Calculated properties

With HSE06 with spin-orbit coupling, we obtain for Mg2TaN3 (magnesium tantalum nitride) (space group Cmc21) a conduction-band density of states mass m_d* on the n-type side of 1.23 m0 and a calculated minimum direct gap minus fundamental gap of 0.17 eV.
Calculations on BaS3 (space group Aea2) with HSE06 with spin-orbit coupling yield a conduction-band density of states mass m_d* on the n-type side of 1.73 m0 and a calculated minimum direct gap minus fundamental gap of 0.00 eV.
With HSE06 with spin-orbit coupling, we obtain for α-BeO a conduction-band density of states mass m_d* on the n-type side of 0.59 m0 and a calculated minimum direct gap minus fundamental gap of 0.00 eV.
Calculations on AgGaTe2 (silver gallium telluride) (space group I-42d) with HSE06 with spin-orbit coupling yield a conduction-band density of states mass m_d* on the n-type side of 0.16 m0 and a calculated minimum direct gap minus fundamental gap of 0.00 eV.
Calculations on Mg2SnGeN4 (space group Pmn21) with HSE06 with spin-orbit coupling yield a conduction-band density of states mass m_d* on the n-type side of 0.24 m0 and a calculated minimum direct gap minus fundamental gap of 0.00 eV.
Calculations on KMgP (potassium magnesium phosphide) (space group P4/nmm) with HSE06 with spin-orbit coupling yield a conduction-band density of states mass m_d* on the n-type side of 0.24 m0 and a calculated minimum direct gap minus fundamental gap of 0.04 eV.